DFT results

With PBEsol, we obtain for the band of the rock of CH3 bonded to Si (the 3rd highest in wavenumber of 3 such; one mode per cell) at the reacting site after the step O-H* + SiMe3(NMe2) → O-SiMe3* + HNMe2 on a-HfO₂ (6.7 OH/nm²) (1.2 nm² cell) (remark: such values missed their lab check in r2SCAN+rVV10; one small patch, and a learned potential made the glass; the product may have lower forms) a band position (harmonic approximation) of 631 cm^-1. With HSE06, we obtain for interstitial Cl in amorphous InGaZnO4 (cooled at 270 K/ps) (mean over sites) (remark: a learned potential made the glass; not checked against measurements; a lower hop is often missed; one hop doesn't show how mobile it is) a minimum Cl jump barrier, charge state -1 of 0.96 eV.